When monoclinic Na4Al2Sc2Te5Se3 in Cm, monoclinic is calculated with PBEsol, the atomic volume is 25 Å3/atom.

We ran r2SCAN on tetragonal Ca5Zn4Ga in P4/mmm, tetragonal and found that its enthalpy of formation is -0.3 eV/atom.

We ran HISS+SOC on tetragonal Sr2Ti2Bi2OF2(100) surface in I4/mmm, tetragonal (4.1 Å thick) (remark: doubtful: this k-mesh is coarse for a metal) and found that its IP is 3.6 eV.

When hexagonal Nb2RhAl3 in P63/mmc, hexagonal is calculated with r2SCAN, the lattice parameter a is 5.203 Å, the unit-cell parameter c is 7.888 Å, the ρ is 6.639 g/cc, the mean nearest-neighbour distance is 2.597 Å and the minimum distance between any two atoms is 2.494 Å.

We ran r2SCAN on a neutral Ca interstitial in Ca6InO8 in Fm-3m (30-atom cell) and found that its maximum host-atom displacement is 0.227 Å.

We ran r2SCAN on orthorhombic Fe3Ge in Cmcm, orthorhombic and found that its total magnetic moment per atom is 1.8 μB per atom. Measurements on Fe3Ge (hexagonal D0_19 (ε), P63/mmc) find a saturation moment per atom of 1.65 μB (0 K).

We ran rVV10 on a substitutional Ga impurity at the In site (Ga_In) in rhombohedral InSb3SeTe5 in R3m, rhombohedral (1/4 substitution) and found that its electronic density of states near the Fermi level (within about 0.4 eV) is 0.252 states/eV per atom.

When I substituting for S in chalcopyrite CuInS2 in I-42d (1 in 16) is calculated with r2SCAN, the energy of substitution is 1.8 eV.

We ran r2SCAN on rhombohedral Mg2HfGeO6 in R3, rhombohedral and found that its MgGeO3–MgHfO3 mixing energy (R-3 endmembers as reference) is 30.83 meV atom⁻¹.

We ran r2SCAN on cubic Ba2NbSnO6 in Fm-3m, cubic (remark: doubtful: the cell and its end members may not have kept one structure) and found that its BaSnO3–BaNbO3 mixing energy (Pm-3m endmembers as reference) is 75.81 meV atom⁻¹.

When tetragonal Pd2Al(100) surface in I4/mmm, tetragonal (13.2 Å thick) is calculated with r2SCAN-L (remark: doubtful), the electronic density of states near the Fermi level (within about 0.2 eV) is 0.398 states/eV per atom.

We ran PBEsol on neutral Si on the W site (Si_W) in orthorhombic TiWSi in Pnma, orthorhombic (calculated in a cell of 24 atoms) and found that its electronic density of states near the Fermi level (within about 0.4 eV) is 0.473 states/eV per atom.